Simulation summary

With r2SCAN, we obtain for MgRhGa [I4mm] an optical reflectivity R at 450 nm of 44 %, an optical reflectivity R at 550 nm of 43 %, an optical reflectivity R at 633 nm of 46 % and an optical reflectivity R at 650 nm of 47 %.

Calculations on Ti5NbGa4 [P4/mmm] with r2SCAN yield an optical reflectivity R at 450 nm of 52 %, an optical reflectivity R at 550 nm of 54 %, an optical reflectivity R at 633 nm of 58 % and an optical reflectivity R at 650 nm of 58 %.

Calculations on La6IrPt2Br3 [C2/m] with r2SCAN+rVV10 yield an optical reflectivity R at 450 nm of 26 %, an optical reflectivity R at 550 nm of 25 %, an optical reflectivity R at 633 nm of 34 % and an optical reflectivity R at 650 nm of 37 %.

Calculations on Sc4Pd3Ga16 [P4/mmm] with r2SCAN yield an optical reflectivity R at 450 nm of 62 %, an optical reflectivity R at 550 nm of 62 %, an optical reflectivity R at 633 nm of 62 % and an optical reflectivity R at 650 nm of 62 %.

Calculations on CaMg5Rh6 [Immm] with r2SCAN yield an optical reflectivity R at 450 nm of 50 %, an optical reflectivity R at 550 nm of 55 %, an optical reflectivity R at 633 nm of 58 % and an optical reflectivity R at 650 nm of 58 %.

With r2SCAN, we obtain for BaSc2Pt2 [I4/mmm] an optical reflectivity R at 450 nm of 37 %, an optical reflectivity R at 550 nm of 46 %, an optical reflectivity R at 633 nm of 56 % and an optical reflectivity R at 650 nm of 58 %.

Calculations on PdPt2Ag4 [R-3m] with r2SCAN yield an optical reflectivity R at 450 nm of 56 %, an optical reflectivity R at 550 nm of 59 %, an optical reflectivity R at 633 nm of 62 % and an optical reflectivity R at 650 nm of 63 %.

With r2SCAN, we obtain for MgZrZn17 [R3m] an optical reflectivity R at 450 nm of 69 %, an optical reflectivity R at 550 nm of 66 %, an optical reflectivity R at 633 nm of 63 % and an optical reflectivity R at 650 nm of 63 %.

With r2SCAN, we obtain for gamma-TiAl an optical reflectivity R at 450 nm of 50 %, an optical reflectivity R at 550 nm of 50 %, an optical reflectivity R at 633 nm of 51 % and an optical reflectivity R at 650 nm of 52 %.

Calculations on SrCu2Ga [Pmmn] with r2SCAN yield an optical reflectivity R at 450 nm of 57 %, an optical reflectivity R at 550 nm of 67 %, an optical reflectivity R at 633 nm of 71 % and an optical reflectivity R at 650 nm of 72 %.

With r2SCAN, we obtain for HfFeGe [I4/mmm] an optical reflectivity R at 450 nm of 41 %, an optical reflectivity R at 550 nm of 47 %, an optical reflectivity R at 633 nm of 50 % and an optical reflectivity R at 650 nm of 50 %.

Calculations on Sc6Cu5Zn [Cmmm] with r2SCAN yield an optical reflectivity R at 450 nm of 34 %, an optical reflectivity R at 550 nm of 37 %, an optical reflectivity R at 633 nm of 44 % and an optical reflectivity R at 650 nm of 45 %.

With r2SCAN, we obtain for TiNb6Rh [Cmmm] an optical reflectivity R at 450 nm of 58 %, an optical reflectivity R at 550 nm of 65 %, an optical reflectivity R at 633 nm of 67 % and an optical reflectivity R at 650 nm of 67 %.

With r2SCAN, we obtain for ZrZnIn2 [P4/mmm] an optical reflectivity R at 450 nm of 61 %, an optical reflectivity R at 550 nm of 57 %, an optical reflectivity R at 633 nm of 56 % and an optical reflectivity R at 650 nm of 55 %.

With r2SCAN, we obtain for TiPdSi [P21/m] an optical reflectivity R at 450 nm of 51 %, an optical reflectivity R at 550 nm of 56 %, an optical reflectivity R at 633 nm of 58 % and an optical reflectivity R at 650 nm of 58 %.

With r2SCAN, we obtain for Mn [I-43m] an optical reflectivity R at 450 nm of 46 %, an optical reflectivity R at 550 nm of 49 %, an optical reflectivity R at 633 nm of 53 % and an optical reflectivity R at 650 nm of 53 %.

Calculations on LaPdAuAl2 [P4/nmm] with r2SCAN yield an optical reflectivity R at 450 nm of 49 %, an optical reflectivity R at 550 nm of 51 %, an optical reflectivity R at 633 nm of 58 % and an optical reflectivity R at 650 nm of 59 %.

With r2SCAN, we obtain for LaRh2PtB [P4/mmm] an optical reflectivity R at 450 nm of 50 %, an optical reflectivity R at 550 nm of 53 %, an optical reflectivity R at 633 nm of 55 % and an optical reflectivity R at 650 nm of 55 %.

With r2SCAN+rVV10, we obtain for Sr2La4As3N2 [I4/mmm] an optical reflectivity R at 450 nm of 35 %, an optical reflectivity R at 550 nm of 29 %, an optical reflectivity R at 633 nm of 31 % and an optical reflectivity R at 650 nm of 31 %.

With r2SCAN, we obtain for Ni2AuGa2 [P4/mbm] an optical reflectivity R at 450 nm of 51 %, an optical reflectivity R at 550 nm of 55 %, an optical reflectivity R at 633 nm of 55 % and an optical reflectivity R at 650 nm of 56 %.

Calculations on Sr3In4Bi4 [Immm] with r2SCAN+rVV10 yield an optical reflectivity R at 450 nm of 56 %, an optical reflectivity R at 550 nm of 53 %, an optical reflectivity R at 633 nm of 52 % and an optical reflectivity R at 650 nm of 52 %.

Calculations on Ti2Co2Ga [Immm] with r2SCAN yield an optical reflectivity R at 450 nm of 57 %, an optical reflectivity R at 550 nm of 58 %, an optical reflectivity R at 633 nm of 57 % and an optical reflectivity R at 650 nm of 57 %.

With r2SCAN, we obtain for Ti5PdZn2 [I4/mmm] an optical reflectivity R at 450 nm of 50 %, an optical reflectivity R at 550 nm of 48 %, an optical reflectivity R at 633 nm of 54 % and an optical reflectivity R at 650 nm of 56 %.

Calculations on Mg5Ir3 [Cmmm] with r2SCAN yield an optical reflectivity R at 450 nm of 58 %, an optical reflectivity R at 550 nm of 62 %, an optical reflectivity R at 633 nm of 67 % and an optical reflectivity R at 650 nm of 67 %.